DFT results

With r²SCAN, we obtain for Hf2MoAg (Fm-3m) a density of 12.56 g/cm³, a mean distance to the nearest neighbour of 2.888 Å, a lattice constant a of 6.669 Å and a mean distance from the Ag site to its 8 nearest neighbours of 2.888 Å.

Calculations on Sr₂As₂O₂Te₃ (C2/m) with HISS yield an electron effective mass of 0.29 m_e.

With PET-OMat-S (machine-learned potential), we obtain for Ti2NP (P63/mmc) a lowest optical phonon at the zone centre (negative if imaginary) of 159.7 cm⁻¹.

With N12, we obtain for Cd3Hg2S4Te (Imm2) (+3% biaxial strain in the (100) plane) (remark: without LO-TO splitting) a highest zone-center phonon of 260 cm-1.